Computed values

When PuRu2Si2 (space group I4/mmm, No. 139) is calculated with r²SCAN, the ρ_calc is 9.89 g/cm^3.

When C9H6Br2Cl2N4O2 (space group P-1, No. 2) is calculated with HSE, the calculated energy gap is 1.67 eV.

When CuS (space group F-43m, No. 216) is calculated with r²SCAN, the wavelength at the reflectance minimum is 480 nm and the minimum reflectance of the dip is 4 %.

When CrW3O12 (space group P1, No. 1) is calculated with r²SCAN, the C24 is 26.8 GPa, the C25 is 2.3 GPa, the C26 is -0.5 GPa, the C34 is 22.3 GPa, the C35 is -2.4 GPa and the C36 is 2.8 GPa.

We ran r²SCAN on Hf8ON2 (space group C2/m) and found that its shortest Hf–N distance is 2.15 Å and its shortest Hf–O distance is 2.19 Å.

When Re7B3 (space group P63mc) is calculated with r²SCAN, the C_abs/V of a small sphere in water (400–700 nm) is 10 μm²/μm³ and the C_abs/V of a small sphere in water (700–1350 nm) is 3.2 μm²/μm³.

When Mg3Rh4Zn (space group R-3m) is calculated with r²SCAN, the absorptive part of the interband relative permittivity at 3 eV is 10 and the absorptive part of the interband relative permittivity at 5 eV is 6.2.

We ran r²SCAN on MgRh2Ga2 (space group P4/mbm) and found that its average QTAIM atomic volume of Mg is 6.0 Å³, its average QTAIM atomic volume of Rh is 20.9 Å³ and its average QTAIM atomic volume of Ga is 13.2 Å³.

We ran r²SCAN on Y3CSb (space group Cmcm, No. 63) and found that its EF-referenced center of mass of the occupied Sb 5p partial DOS is -2.90 eV.

When Cr2As (space group P4/nmm, No. 129) is calculated with r²SCAN (remark: metallic, and in good metals electrons carry most of the heat), the K/G is 1.77, the longitudinal sound velocity vL is 4.79 km s⁻¹, the shear sound velocity is 2.72 km s⁻¹, the mean acoustic wave velocity is 3.02 km s⁻¹, the ΘD is 360 K and the amorphous limit of the lattice thermal conductivity is 0.91 W/(m K).

When Ba2BiSbSe5 (space group Cmc21, No. 36) is calculated with r2SCAN+rVV10, the average QTAIM atomic volume of Ba is 27.7 Å³, the average QTAIM atomic volume of Bi is 24.7 Å³, the average QTAIM atomic volume of Sb is 25.7 Å³ and the average QTAIM atomic volume of Se is 34.7 Å³.

When HoNi10Si2 (space group P4/nmm, No. 129) is calculated with r²SCAN, the Ho 5d electron count per atom (filled states) is 2.4, the EF-referenced center of mass of the occupied Ho 5d partial DOS is -3.07 eV, the Ni 3d electron count per atom (filled states) is 8.9, the EF-referenced center of mass of the occupied Ni 3d partial DOS is -1.99 eV, the Si 3p electron count per atom (filled states) is 3.1 and the EF-referenced center of mass of the occupied Si 3p partial DOS is -4.83 eV.